{"compound": "orthorhombic InAl5SbAs5", "space_group": "Pmm2", "method": "DFT (PBEsol)", "remark": "doubtful", "static dielectric constant": 13}
{"compound": "tetragonal Al8Sn", "space_group": "I4/mmm", "method": "DFT (PBEsol)", "cell volume per atom [Å3/atom]": 17}